a free-standing (001) slab of monoclinic (P21/c) ZrO2 with 6 cation layers (2×1 cell, bare faces, 1 calcium in place of zirconium and 1 oxygen vacancy per 54 Å² cell, dopants in the first cation layer from the surface) was studied in r²SCAN+rVV10 (remark: this method missed its lab check; the doped film is only metastable with the dopants in the middle), where its segregation energy of calcium relative to the middle of the film, negative if favourable equals -1.722 eV per Ca.
a freestanding Hf0.5Zr0.5O2 membrane with (101) faces and 6 cation layers, derived from the tetragonal P42/nmc polymorph (3.6 × 3.6 × 5.2 Å indexing cell, Hf,Zr alternating planes, bare, 1 Ca_Hf with 1 V_O per 45 Å² cell, surface-cation-layer dopants) was studied in PBEsol on r²SCAN+rVV10 geometries (remark: the same calculation in r2SCAN+rVV10 missed its lab check; the doped film is only metastable; the doped film is only metastable with the dopants in the middle; includes a rearrangement of a face with the dopants in the middle), where its segregation energy of calcium relative to the middle of the film, negative if favourable equals -1.347 eV per Ca.